| formula | system | functional | remark | O 1s core-level binding energy (CLBE, from the surface's pre-adsorption vacuum level, aligned to one measured peak) [eV] | O 1s binding energy shift relative to the substrate peak [eV] |
|---|---|---|---|---|---|
| amorphous HfO2 bearing 6.7 OH groups per square nanometer | surface O atom (bonded to 3 Hf; 3.9 Å below the adsorbate-free surface's top heavy atom) beside intact adsorbed NbCl5, θ = 0.84 nm⁻² | PBEsol ΔSCF on r²SCAN+rVV10 geometries | its lab check passed, but had no case like this; one small patch, and a learned potential made the glass; a bond of the surface opens | 534.33 | -0.18 |
| α-cristobalite SiO2(101) with 4.9 Q³ silanols/nm² | surface O atom (bonded to H and Si, and to V of the adsorbate; level with the adsorbate-free surface's top heavy atom) beside the adsorbed product of the step O-VO(OiPr)2* + H → O-VO(OiPr)* + iPrOH (earlier: VO(OiPr)3 binds at O-H and loses OiPr as iPrOH), θ = 0.61 nm⁻² | PBEsol ΔSCF on r²SCAN+rVV10 geometries | its lab check passed, but had no case like this; the product may have lower forms | 539.61 | 1.67 |
| clean a-Al2O3 slab | surface O atom (bonded to 2 Al; 2.8 Å below the adsorbate-free surface's top heavy atom) beside intact adsorbed RuCp2, θ = 0.90 nm⁻² | PBEsol ΔSCF on r²SCAN+rVV10 geometries | its lab check passed, but had no case like this; one small patch, and a learned potential made the glass; a bond of the surface opens | 536.15 | -0.74 |